| crystal | system | theory | remark | bond length Al-O [Å] | bond length Al-C [Å] | shortest bond length Al-Ru (to the surface) [Å] | longest bond length Al-Ru (to the surface) [Å] | height above the adsorbate-free surface's top heavy atom [Å] |
|---|---|---|---|---|---|---|---|---|
| Ru(0001), with a full layer of H in fcc hollows | Al atom (in C4H10AlO; bonded to O and C, and to 2 Ru of the surface) of reacted AlMe2(OiPr) (split into C4H10AlO (on Ru) and CH4 (with H from the slab, with no bond to the surface)), coverage 0.99 per nm² | r2SCAN+rVV10 | other products may be lower | 1.74 | 1.95 | 2.56 | 2.58 | 2.2 |